Crystal; Symmetry; Functional; Bulk modulus [GPa]
Zr8N9; Cmcm; r2SCAN; 245
Pb3Fe4O9; R-3; r2SCAN+U; 74
monoclinic MnCoPt; Cm; r2SCAN; 127
monoclinic CrSi4O11; P2_1; r2SCAN+U+rVV10; 36
monoclinic CaMn2Fe14O24; Cm; r2SCAN+U; 152
trigonal NaFe5O8; P-3c1; r2SCAN+U; 120
rhombohedral CrIrO6; R-3; r2SCAN; 80
rhombohedral Rb3ZnSbSe; R3m; r2SCAN; 11